Calculated properties

optB88-vdW run on Ni3GeSi2, (001) film, about 8 Å thick ({101} on the underlying tetragonal axes), with Pt for the outermost Ni finished: density of states within about 0.2 eV of the Fermi level = 0.486 states/eV per atom
r2SCAN+SOC run on hexagonal Hf5MoN6 [P-62m], (10-10) slab, 9.2 Å thick layer finished: density of states within about 0.2 eV of the Fermi level = 0.408 states/eV per atom
r2SCAN run on monoclinic Cs2TaBr2I4 [C2/m], (1 1 0) slab, 19.3 Å thick layer finished: density of states within about 0.2 eV of the Fermi level = 0.944 states/eV per atom
r2SCAN+SOC run on trigonal Rh2In2Sn [P-3m1] finished: density of states within about 0.2 eV of the Fermi level = 0.415 states/eV per atom